Crystal & System & Functional & Remark & Bader charge on H [e] \\
\hline
interstitial H in a stack of orthorhombic Hf0.5Zr0.5O2 between W(001) electrodes with 6.0 more O per nm² & 3.1 angstrom beneath interface no. 2 within the electrode, 7.5×10¹³ per square centimetre & DFT (PBEsol) & one site in one model & -0.50 \\
interstitial H in a stack of orthorhombic Hf0.5Zr0.5O2 between TiN(111) electrodes with 5.6 more O per nm² & 2.6 angstrom beneath interface no. 1 within the electrode, 6.3×10¹³ per square centimetre & LAK & one site in one model & -0.45 \\